Computed values

## hydroxylated monoclinic HfO2(-111), with 2.3 terminal OH and 2.3 bridging OH per nm², surface Hf atom (bonded to 6 O, and to F of the adsorbate; 1.8 Å below the adsorbate-free surface's top heavy atom; one of 2 alike) beside intact adsorbed TiF4, coverage 0.76 per nm²
PBEsol ΔSCF on r2SCAN+rVV10 geometries results
remark: its lab check passed, but had no case like this; its calibration, in a metal, may not carry over; less sure for a transition metal in a compound
Hf 4f7/2 binding energy (referenced to the vacuum level of the adsorbate-free surface, calibrated to one measured line): 21.16 eV